Calculated properties

When Ti2ZrSe2Te4 (P3m1, #156) (ε_biax = -0.8% in the (0001) plane) is calculated with MS-B86bl, the density of states within about 0.2 eV of the Fermi energy is 0.526 states/eV per atom.

When Fe2Mn (Cmcm, #63) is calculated with DFT-PBEsol (remark: without LO-TO splitting), the ω_max(Γ) is 294 cm-1.

We ran DFT-PBEsol on Rb2LiAgBr2Cl2 (Pmm2, #25) and found that its ρ is 3.680 g cm⁻³, its ⟨d_NN⟩ is 2.740 Å, its a-axis lattice constant is 4.401 Å, its cell length b is 5.360 Å, its unit cell dimension c is 9.878 Å and its mean distance between the rubidium site and the 14 closest atoms is 3.820 Å.

When Ba2Ir3Pt (Cm, #8) is calculated with BLYP (remark: doubtful: it includes the strain energy of another functional's geometry), the energy per atom referenced to the R-3m atomic arrangement is -6.529 meV atom⁻¹.

We ran LDA+SOC on BaRhO3 (P6_3/mmc, #194) and found that its cell volume per atom is 13 Å^3/atom.

When PtNi7 (P-6m2, #187) is calculated with PET-OMat-S (machine-learned potential), the ΔH_f is 0.0 eV atom⁻¹.

When Pd3Sb4 (C2/m, #12) (pressurized to 7.5 GPa) is calculated with DFT-r2SCAN, the reflectance at 589 nm is 63.43 %, the refractive index at 589 nm is 2.591, the imaginary refractive index (589 nm) is 3.930, the refractive index at 193 nm is 1.378 and the imaginary refractive index (193 nm) is 2.219.

When MoPt3 (Pm-3m, #221) is calculated with DFT-PBEsol, the θ_D from the mean sound velocity is 328.9 K.

When Ca2AgCuS2F2 (P-4m2) is calculated with optB88-vdW, the effective mass of electrons is 0.36 m_e.

We ran rMGGAC on RbLaS2 (R-3m) and found that its calculated minimum direct band gap is 3.519 eV.

We ran SevenNet-l3i5 (machine-learned potential) on In3NP2 (P3m1) (-1.6% biaxial strain in the (0001) plane) and found that its cell volume per atom is 22 Å^3/atom.

When MgLa2 (I4/mmm, #139) (pressurized to 6 GPa) is calculated with DFT-PBEsol, the density of states within about 0.2 eV of the Fermi energy is 0.934 states/eV per atom and the mean Fermi velocity ⟨v_F⟩ is 4.256 10⁵ m/s.

We ran DFT-PBEsol on BiNbO4 (Cmc2_1, #36) (+1.5% equibiaxial strain in (001), other strain components zero) and found that its m_h* (harmonic average over directions) is 1.400 m_e, its strain energy E_s is 4.402 meV atom⁻¹ and its average in-plane stress (tensile positive) is 3.813 GPa.

When Na2SrSe2 (P-3m1, #164) is calculated with MACE-MPA-0+D3(BJ) (machine-learned potential), the cell volume per atom is 27 Å^3/atom.

We ran DFT-PBEsol on Ti4Mo3 (Cm, #8) (ε_biax = -2% in the (010) plane) and found that its density of states within about 0.2 eV of the Fermi energy is 1.174 states/eV per atom, its strain energy E_s is 11.37 meV atom⁻¹ and its average in-plane stress (tensile positive) is -5.946 GPa.

We ran DFT-PBEsol on NbWMn2 (Pm-3m) and found that its cell volume per atom is 13 Å^3/atom.

We ran r2SCAN+D3(BJ)-ATM on Cs2KHSe2O8 (C2/m, #12) and found that its effective mass of electrons is 0.57 m_e.

When Sc3TeS2 (P-3m1, #164) (pressurized to 1 GPa) is calculated with r2SCAN+D3(BJ), the a-axis lattice constant is 3.740 Å, the unit cell dimension c is 21.72 Å, the ρ is 4.122 g cm⁻³, the ⟨d_NN⟩ is 2.662 Å, the distance from tellurium to the closest atom in its first coordination shell is 2.863 Å and the distance from tellurium to the furthest atom in its first coordination sphere is 2.929 Å.

We ran DFT-HSE06 on CaZrSiGeO7 (P1, #1) (ε_biax = -1.6% in the (001) plane) and found that its calculated minimum direct band gap is 6.571 eV, its strain energy E_s is 5.019 meV atom⁻¹ and its average in-plane stress (tensile positive) is -3.693 GPa.

We ran DFT-r2SCAN on Cs3AlF6 (Fm-3m, #225) and found that its calculated minimum direct band gap is 7.392 eV.

When Cr2Ti3O8 (C2/m, #12) (same cell size and shape as Cu2Ti3O8) is calculated with DFT-r2SCAN, the net spin moment is 0.6 μB/atom.

When Co6HfTaTiSi6 (Fmm2) is calculated with HSE03, the cell volume per atom is 13 Å^3/atom.

We ran RPA@r2SCAN on Ti3Ni2Cu (P-3m1, #164) and found that its ΔH_f is -0.2 eV atom⁻¹.

We ran HSE06+D3 on S (C2/c, #15) (pressurized to 4 GPa) and found that its calculated bandgap is 2.9 eV. Experimentally, S (Fddd) at ambient pressure has a band gap of 2.6 eV (300 K).